Simulation summary

BaIrO₃ [Pnma, orthorhombic] by GGA-PBE → ΔHf -1.6 eV per atom
IrZnAl₂ [P4₂/mnm, tetragonal] by r²SCAN → total magnetic moment per atom 0.0 μ_B/atom
CsAu₂Bi [I4₁/amd, tetragonal] by r2SCAN+rVV10 → volume 38 Å^3/atom
NdThOs₃Si₃ [P4/nmm, tetragonal] by r²SCAN → compression modulus 126 GPa
CePd4In3 [P4/mmm] by GGA-PBE → calculated density 9.66 g cm⁻³, E_hull (compound itself excluded from the hull) 94 meV per atom, cohesion energy 3.81 eV per atom, density of states at the Fermi energy 1.29 per eV per atom
Ba₂HfSnO₆ [I4/mmm, tetragonal] by derived from G0W0 with the Bethe-Salpeter equation (from r2SCAN) → calculated absolute difference between the optical band gap and 5.2 eV 0.35 eV
Ba2TiSi2O8 [P4bm], gap: G0W0, wavelength: 589, thickness: 500 by r2SCAN with independent particles and G0W0's gap, at 589 nm → refractive index n at 589 nm (below the direct band gap) 1.71, optical birefringence at λ = 589 nm (provided ħω is below the direct bandgap) 0.051
Ra2BaUO6 [P1] by GGA-PBEsol → volume 21 Å^3/atom
SrTeI [P4/nmm] by r²SCAN → calculated density 5.30 g cm⁻³, E_hull (compound itself excluded from the hull) 60 meV per atom, cohesion energy 3.37 eV per atom, density of states at the Fermi energy 0.16 per eV per atom
CrOsO4 [P21212] by r2SCAN+U → ΔHf -1.7 eV per atom
CuNi(SeO3)2 [P21/c] by r2SCAN+U → ΔHf -1.0 eV per atom
LiAlSiS₄ [I-4, tetragonal] by r2SCAN+rVV10 → ΔHf -1.2 eV per atom